1. trigonal In2Ti3N4 [P-3m1], neutral V_In, under indium-rich conditions: DFT (LDA) formation enthalpy 0.85 eV
2. ilmenite-type ZnTiO3 [R-3], neutral O vacancy, O-rich: DFT-HSE06 formation enthalpy 5.19 eV